Computed values

With SCAN, we obtain for a neutral Se-on-Te antisite in Cd3ZnSe3Te in R3m (32-atom cell) a calculated widest gap in the density of states around E$_{F}$ of 0.889 eV and a calculated ε(lowest unoccupied) − ε(highest occupied) of 0.889 eV.

With r²SCAN, we obtain for an In substitutional on Cu (InCu) in L10 AuCu (1/16 substitution) an electronic density of states near the Fermi level (within about 0.4 eV) of 0.289 states/eV per atom.

With PBEsol+DMFT, we obtain for a neutral Al vacancy in Fe2GaAl in P4/mmm (32-atom cell) a long-time d-shell moment in the paramagnet (maximum over sites) of 1.384 μ_B and a maximum short-time (τ = 0) d-shell moment of 2.099 μ_B.

Calculations on the MgRh$_{2}$In(110) surface in Fm$\bar{3}$m (film 6.6 angstroms in thickness) with GGA-PBEsol (remark: doubtful) yield an electronic density of states near the Fermi level (within about 0.2 eV) of 0.684 states/eV per atom.

Calculations on a sheet of Bi$_{2}$Sb$_{4}$SeTe$_{8}$ in Cm (1 layer thick) with r2SCAN+D3(BJ) yield an effective mass of electrons of 0.12 mₑ.

With r²SCAN, we obtain for a Co substitutional on Al (CoAl) in AlN in F$\bar{4}$3m (6.25% Co doping) (remark: doubtful: the run may have ended in a false, metastable or unconverged electronic or spin state) a calculated widest gap in the density of states around E$_{F}$ of 1.385 eV and a calculated ε(lowest unoccupied) − ε(highest occupied) of 0.000 eV. Experiment gives undoped AlN (zinc blende, F-43m) a band gap of 5.34 eV (indirect).

With r²SCAN, we obtain for a neutral native Sr interstitial (Sr$_{i}$) in Sr$_{3}$Rh$_{2}$Zn in R$\bar{3}$c (24 atoms per supercell) a maximum atomic displacement in the host lattice of 0.726 Å.

With r2SCAN+D3(BJ), we obtain for a sheet of NbOBr$_{2}$ in P$\bar{1}$ (1 layer thick) an ionization potential (IP) of 5.96 eV.

With OFR2, we obtain for the (100) surface of TaCo2Ni in I-4m2 (9.0 Å film) an electronic density of states near the Fermi level (within about 0.2 eV) of 1.027 states/eV per atom, a spin polarization ratio near the Fermi energy of -25.90 % and a maximum local spin moment of 1.628 μ_B.

With HISS, we obtain for an Ag substitutional on Rh (AgRh) in BaRh$_{2}$In$_{9}$ in P6/mmm (1/4 substitution) an electronic density of states near the Fermi level (within about 0.4 eV) of 0.288 states/eV per atom.

Calculations on a P substitutional on S (PS) in Ag$_{3}$SF$_{2}$ in C2/m (1/5 substitution) with vdW-DF-C09 yield an electronic density of states near the Fermi level (within about 0.4 eV) of 0.242 states/eV per atom.

Calculations on the Gd$_{2}$Si$_{2}$O$_{7}$(010) surface in P2$_{1}$/c (film 5.5 angstroms in thickness) with r²SCAN yield a maximum local spin moment of 6.894 μ_B.

With GGA-PBEsol, we obtain for a Fe substitutional on Co (FeCo) in PdCoGe in P$\bar{6}$2m (1/9 substitution) (remark: not the ground state; doubtful) a M$_{tot}$ per cell of 9.335 μ_B.

Calculations on the NaMn$_{3}$O$_{6}$(010) surface in C2/m (film 8.4 angstroms in thickness) with HSE yield an ionization potential (IP) of 6.37 eV.

Calculations on YPt$_{2}$Ga in P6$_{3}$/mmc with BLYP yield a calculated VBM–CBM gap of 0.00 eV.

With vdW-DF, we obtain for a neutral Ge-site vacancy (VGe) (site 1 of 2) in ZrTiGe$_{4}$O$_{12}$ in C2 (36-atom cell, chemical potentials of the pure elements) (remark: doubtful: it includes the strain energy of another functional's geometry) an energy of formation of 8.24 eV.